DFT results

[PBEsol] Pd4Ag intermetallic [R-3m], (10-11) surface, 4.8 Å film: surface formation energy = 1.8 J/m^2
[r²SCAN] Co2NiAl5 [R-3m], Hg substituting for Al (site 3 of 3), 20% Hg: lattice constant a = 2.749 Å, c-axis length = 55.79 Å, ⟨dNN⟩ (dopant site, 12-fold coordination) = 3.117 Å, relative change in volume per atom = 10.86 %
[HSE06] BaTiO3 [Amm2], Mg substituting for Ti, 1 in 8 (remark: doubtful: the cell isn't fully relaxed): substitution energy = 7.5 eV
[PBEsol] ordered In0.8Al0.2P0.2Sb0.8(1 0 0) slab [Imm2], 8.9 Å film: surface formation energy = 0.4 J/m^2
[PBEsol] Y2Sc2Ag3Hg5 intermetallic [P1]: enthalpy of formation = -0.4 eV atom⁻¹
[optB88-vdW] palladium titanium germanide PdTi2Ge2 [P4/mbm], (1 0 0) surface, 9.6 Å film (remark: doubtful: it includes the strain energy of another functional's geometry): surface formation energy = 1.8 J/m^2
[LAK] MgAl2O4 [I41/amd], Pt substituting for Al, 1 in 8: net spin magnetic moment per cell = 1 μ_B, largest on-site spin moment = 0.630 μ_B
[r2SCAN+D3(BJ)] Pt3 S3 Se7 V2 [Cm], two-dimensional structure, 2 layers: mean nearest-neighbor separation = 2.408 Å, out-of-plane distance between the outermost atoms = 9.230 Å, average interlayer spacing = 5.780 Å